Calculated properties

r²SCAN run on YMgAg (P6̄2m), r2SCAN structure finished: a-axis ρ₀λ figure of merit in the constant-mean-free-path approximation = 21.7 ×10⁻¹⁶ Ω m², c-axis ρ₀λ figure of merit in the constant-mean-free-path approximation = 9.03 ×10⁻¹⁶ Ω m², ρ·λ (constant-MFP model, with ρ taken as 3/Tr σ) = 14.8 ×10⁻¹⁶ Ω m²